Calculated properties

According to HSE06, substitutional Fe in Si (silicon) (charge +1, spin 3/2, about Cs symmetry, nucleus: Si with 4 Si at 2.36 to 2.37 Å, 5.98 Å from the atom with the most spin, mean of 2 alike) (remark: not fully relaxed; may be spin-contaminated; not a gapped ground state in this method; sensitive to the k-mesh; the isotropic part lacks core polarization) has a ²⁹Si isotropic hyperfine coupling constant of 2.73 MHz and an anisotropic ²⁹Si hyperfine constant b (A∥ = a + 2b) of 0.93 MHz.